Computed values

* zinc-blende ZnSe in F-43m, C on Se's site, charge -2, no free-carrier scattering, 1e20 defects/cm³: HSE06 (partly with r²SCAN force constants) + T-matrix and Boltzmann transport (remark: the same calculation in r2SCAN missed its lab check on dopants that give free carriers) mean phonon-defect scattering rate at 0.5 THz (mass perturbation only) 0.018 ns⁻¹, mean phonon-defect scattering rate at 1 THz (mass perturbation only) 0.32 ns⁻¹, mean phonon-defect scattering rate at 1.5 THz (mass perturbation only) 1.8 ns⁻¹, mean phonon-defect scattering rate at 2 THz (mass perturbation only) 7.9 ns⁻¹, mean phonon-defect scattering rate at 3 THz (mass perturbation only) 27 ns⁻¹
* 4H-SiC in P63mc, Sc on C's site, 4H polytype, hexagonal (h) C site, charge +3, 2 unpaired electrons, Sc relaxed off the site, like an interstitial beside a vacancy, no free-carrier scattering, 1e20 defects/cm³: PBEsol (partly with r²SCAN force constants) + T-matrix and Boltzmann transport (remark: the same calculation in r2SCAN missed its lab check on dopants that give free carriers; leaves out scattering by the defect's spin or reorientation; from a small supercell, whose images affect the defect strongly) mean phonon-defect scattering rate at 2 THz (mass perturbation only) 0.12 ns⁻¹, mean phonon-defect scattering rate at 3 THz (mass perturbation only) 0.70 ns⁻¹, mean phonon-defect scattering rate at 4 THz (mass perturbation only) 2.7 ns⁻¹, mean phonon-defect scattering rate at 6 THz (mass perturbation only) 30 ns⁻¹, mean phonon-defect scattering rate at 8 THz (mass perturbation only) 80 ns⁻¹, mean phonon-defect scattering rate at 12 THz (mass perturbation only) 36 ns⁻¹